First-principles data

TiAg₂ (Cmmm) by PBEsol => VRH Poisson's ratio 0.358, polycrystalline longitudinal elastic wave velocity vl 4.361 km/s, aggregate shear-wave velocity VS 2.053 km/s, Debye temperature ΘD from the average sound velocity 268.7 K
Cu₃AsSe₄ (P4̄3m) by r2SCAN => VRH Poisson's ratio 0.349, polycrystalline longitudinal elastic wave velocity vl 4.228 km/s, aggregate shear-wave velocity VS 2.036 km/s, Debye temperature ΘD from the average sound velocity 245.3 K [measured: Cu3AsSe4 (I-42m): longitudinal speed of sound = 3.5 km/s (298 K, ultrasound), transverse speed of sound = 2.1 km/s (298 K, ultrasound); Cu3AsSe4 (sphalerite, F-43m): Debye temperature = 169 K]